## amorphous gallium zinc oxide with an atomic Ga:Zn ratio of 2:1, O atom (bonded to 2 Ga and 1 Zn; 2.67 Å from the defect) at interstitial H (charge -1; as a hydroxyl; nearest metals Ga at 2.5 Å, Ga at 2.5 Å, Zn at 2.6 Å, Zn at 2.7 Å and Ga at 3.1 Å)
r²SCAN results
remark: not checked against measurements; a learned potential made the glass; metals trap two of the electrons, and in HSE06 such forms are almost never as stable as charge +1; includes a lasting rearrangement of the glass; without the cell's charged background, about 0.2 eV higher per unit of positive charge; with the core hole its sign may differ
initial-state O 1s core-level binding energy shift relative to the O average in the defect-free film: 0.04 eV
initial-state contribution to the O 1s binding energy shift, referenced to the same atom with no defect present: 0.03 eV

## a-InGaZnO (In:Ga:Zn = 1:1:2), O atom (bonded to 2 In and 1 Zn; 3.03 Å from the defect) at an O vacancy (charge 0; the missing O was bonded to 2 In and 1 Ga; nearest metals In at 2.0 Å, In at 2.4 Å, Ga at 2.6 Å, Zn at 3.1 Å and In at 3.8 Å)
r²SCAN results
remark: not checked against measurements; a learned potential made the glass; with the core hole its sign may differ
initial-state O 1s core-level binding energy shift relative to the O average in the defect-free film: -0.59 eV
initial-state contribution to the O 1s binding energy shift, referenced to the same atom with no defect present: -0.11 eV

## amorphous In-Ga oxide (In:Ga = 1:1), O atom (bonded to 4 In; 3.72 Å from the defect) (the higher in shift of 2 such) at interstitial H (charge -1; as a hydroxyl; nearest metals In at 2.7 Å, In at 2.7 Å, Ga at 2.9 Å, In at 3.0 Å and In at 3.0 Å)
r²SCAN results
remark: not checked against measurements; a learned potential made the glass; metals trap two of the electrons, and in HSE06 such forms are almost never as stable as charge +1; without the cell's charged background, about 0.2 eV higher per unit of positive charge; with the core hole its sign may differ
initial-state O 1s core-level binding energy shift relative to the O average in the defect-free film: 0.14 eV
initial-state contribution to the O 1s binding energy shift, referenced to the same atom with no defect present: 0.06 eV

## a-InGaZnO (In:Ga:Zn = 3:1:2), O atom (bonded to 4 In; 3.31 Å from the defect) at an O vacancy (charge 0; the missing O was bonded to 3 In and 1 Zn; nearest metals Zn at 1.5 Å, In at 2.0 Å, In at 2.4 Å, In at 2.7 Å and In at 3.4 Å)
r²SCAN results
remark: not checked against measurements; a learned potential made the glass; includes a lasting rearrangement of the glass; with the core hole its sign may differ
initial-state O 1s core-level binding energy shift relative to the O average in the defect-free film: 0.13 eV
initial-state contribution to the O 1s binding energy shift, referenced to the same atom with no defect present: -0.24 eV

## amorphous indium zinc oxide with an atomic In:Zn ratio of 1:1, O atom (bonded to 4 Zn; 3.66 Å from the defect) at interstitial H (charge -1; as a hydroxyl; nearest metals Zn at 2.4 Å, Zn at 2.6 Å, Zn at 2.7 Å, Zn at 2.7 Å and Zn at 2.9 Å)
r²SCAN results
remark: not checked against measurements; a learned potential made the glass; it may ionize in a larger cell; metals trap two of the electrons, and in HSE06 such forms are almost never as stable as charge +1; includes a lasting rearrangement of the glass; without the cell's charged background, about 0.2 eV higher per unit of positive charge; with the core hole its sign may differ
initial-state O 1s core-level binding energy shift relative to the O average in the defect-free film: 0.06 eV
initial-state contribution to the O 1s binding energy shift, referenced to the same atom with no defect present: 0.13 eV

## amorphous Ga<sub>2</sub>O<sub>3</sub> (a-Ga<sub>2</sub>O<sub>3</sub>), O atom (bonded to 3 Ga; 3.78 Å from the defect) at interstitial H (charge +1; as a hydroxyl; nearest metals Ga at 2.4 Å, Ga at 2.5 Å, Ga at 3.0 Å, Ga at 3.3 Å and Ga at 3.4 Å)
r²SCAN results
remark: not checked against measurements; a learned potential made the glass; without the cell's charged background, about 0.2 eV higher per unit of positive charge; with the core hole its sign may differ
initial-state O 1s core-level binding energy shift relative to the O average in the defect-free film: 0.18 eV
initial-state contribution to the O 1s binding energy shift, referenced to the same atom with no defect present: -0.04 eV

## amorphous gallium zinc oxide with an atomic Ga:Zn ratio of 5:1, O atom (bonded to 3 Ga and 1 Zn; 2.92 Å from the defect) at an O vacancy holding one H (charge +1; as H on metal; the missing O was bonded to 3 Ga; nearest metals Ga at 1.8 Å, Ga at 2.2 Å, Ga at 2.4 Å, Ga at 3.3 Å and Ga at 3.5 Å)
r²SCAN results
remark: not checked against measurements; a learned potential made the glass; without the cell's charged background, about 0.2 eV higher per unit of positive charge; with the core hole its sign may differ
initial-state O 1s core-level binding energy shift relative to the O average in the defect-free film: 0.80 eV
initial-state contribution to the O 1s binding energy shift, referenced to the same atom with no defect present: 0.03 eV

## amorphous In-Ga oxide (In:Ga = 3:1), O atom (bonded to 3 In and 1 Ga; to 2 In and 1 Ga without the defect; 3.86 Å from the defect) at interstitial H (charge -1; as a hydroxyl; nearest metals Ga at 2.5 Å, In at 2.6 Å, In at 2.9 Å, Ga at 3.0 Å and In at 3.1 Å)
r²SCAN results
remark: not checked against measurements; a learned potential made the glass; metals trap two of the electrons, and in HSE06 such forms are almost never as stable as charge +1; without the cell's charged background, about 0.2 eV higher per unit of positive charge; with the core hole its sign may differ
initial-state O 1s core-level binding energy shift relative to the O average in the defect-free film: 0.40 eV
initial-state contribution to the O 1s binding energy shift, referenced to the same atom with no defect present: 0.45 eV

## InGaZnO<sub>4</sub> (amorphous, quench rate = 270 K/ps), O atom (bonded to 1 In, 1 Ga and 2 Zn; 3.48 Å from the defect) at interstitial H (charge +1; as a hydroxyl; nearest metals Ga at 2.5 Å, In at 2.7 Å, Zn at 3.0 Å, In at 3.2 Å and Ga at 3.6 Å)
r²SCAN results
remark: not checked against measurements; a learned potential made the glass; without the cell's charged background, about 0.2 eV higher per unit of positive charge; with the core hole its sign may differ
initial-state O 1s core-level binding energy shift relative to the O average in the defect-free film: 0.36 eV
initial-state contribution to the O 1s binding energy shift, referenced to the same atom with no defect present: 0.15 eV

## amorphous In-Ga oxide (In:Ga = 2:1), O atom (bonded to 3 In and 1 Ga; 3.99 Å from the defect) at interstitial H (charge +1; as a hydroxyl; nearest metals In at 2.4 Å, In at 2.6 Å, In at 2.7 Å, In at 2.7 Å and Ga at 2.9 Å)
r²SCAN results
remark: not checked against measurements; a learned potential made the glass; without the cell's charged background, about 0.2 eV higher per unit of positive charge; with the core hole its sign may differ
initial-state O 1s core-level binding energy shift relative to the O average in the defect-free film: 0.26 eV
initial-state contribution to the O 1s binding energy shift, referenced to the same atom with no defect present: 0.18 eV

## a-InGaZnO (In:Ga:Zn = 1:3:6), O atom (neighbours Zn at 1.93 Å (which has 4 O), Zn at 1.95 Å (4 O), Zn at 2.01 Å (5 O), In at 2.45 Å (4 O); 3.71 Å from the defect) at an O vacancy holding one H (charge -1; as H on metal; the missing O was bonded to 1 In, 1 Ga and 2 Zn; nearest metals Ga at 1.9 Å, Zn at 2.0 Å, Zn at 2.3 Å, In at 2.9 Å and Zn at 3.5 Å)
r²SCAN results
remark: not checked against measurements; a learned potential made the glass; it may ionize in a larger cell; metals trap two of the electrons, and in HSE06 such forms are almost never as stable as charge +1; without the cell's charged background, about 0.2 eV higher per unit of positive charge; with the core hole its sign may differ
initial-state O 1s core-level binding energy shift relative to the O average in the defect-free film: -0.35 eV
initial-state contribution to the O 1s binding energy shift, referenced to the same atom with no defect present: -0.82 eV

## amorphous Ga-Zn oxide (Ga:Zn = 1:2), O atom (bonded to 1 Ga and 3 Zn; 3.55 Å from the defect) at interstitial H (charge +1; as a hydroxyl; nearest metals Ga at 2.4 Å, Zn at 2.5 Å, Zn at 2.6 Å, Ga at 2.8 Å and Zn at 3.1 Å)
r²SCAN results
remark: not checked against measurements; a learned potential made the glass; without the cell's charged background, about 0.2 eV higher per unit of positive charge; with the core hole its sign may differ
initial-state O 1s core-level binding energy shift relative to the O average in the defect-free film: 0.43 eV
initial-state contribution to the O 1s binding energy shift, referenced to the same atom with no defect present: 0.19 eV